{"compound": "InGaZnO4 in a low-density amorphous state at 5.53 g/cm³", "system": "Ga atom (bonded to 4 O at 1.83 to 1.91 Å), pristine, quenched model 5", "method": "DFT-r2SCAN", "remark": "such values missed their lab check; a learned potential made the glass", "⁷¹Ga quadrupole coupling constant (C_Q) [MHz]": 21.7, "asymmetry parameter η of the electric field gradient tensor": 0.15}